Computed values

With r2SCAN, we obtain for indium orthoniobate (C2/m) an In 5s electron count per atom (filled states) of 0.5, a mean energy of the filled indium 5s states measured from the valence band edge of -4.86 eV, an In 5p electron count per atom (filled states) of 0.7, a mean energy of the filled indium 5p states measured from the valence band edge of -3.17 eV, a Nb 4d electron count per atom (filled states) of 2.5 and a mean energy of the filled niobium 4d states measured from the valence band edge of -3.28 eV. Calculations on Cs3Rb2KF6 (C2/m) with r2SCAN yield a Cs 5p electron count per atom (filled states) of 5.9, a mean energy of the filled cesium 5p states measured from the valence band edge of -5.33 eV, a Rb 4p electron count per atom (filled states) of 6.0, a mean energy of the filled rubidium 4p states measured from the valence band edge of -7.49 eV, a K 3p electron count per atom (filled states) of 6.0 and a mean energy of the filled potassium 3p states measured from the valence band edge of -10.10 eV. With r2SCAN, we obtain for TiPd3Al (Cmcm) a Ti 3d electron count per atom (filled states) of 2.7, a Ti 3d-band center vs. E_F (occupied states) of -2.45 eV, a Pd 4d electron count per atom (filled states) of 9.3, a Pd 4d-band center vs. E_F (occupied states) of -3.54 eV, an Al 3p electron count per atom (filled states) of 2.4 and an Al 3p-band center vs. E_F (occupied states) of -3.41 eV. Calculations on Nd2AlGe6 (C2/m) with r2SCAN yield a Ge 4p electron count per atom (filled states) of 2.7 and a Ge 4p-band center vs. E_F (occupied states) of -3.51 eV.